Computed values

At the r2SCAN+rVV10 level, a surface Hf atom (bonded to 4 O, and to 2 O of the adsorbate; 0.8 Å below the adsorbate-free surface's top heavy atom) beside intact adsorbed Mo(CO)6 on bare monoclinic HfO2(001) (coverage 0.95 per nm²) (remark: the surface is metastable, as it has a lower form; a bond of the surface opens) shows a d_min(Hf–O) of 1.92 Å, a longest Hf–O bond length of 2.13 Å, a min. Hf-O bond length (O in adsorbate) of 2.22 Å and a maximum Hf–O bond distance to the adsorbate of 2.34 Å.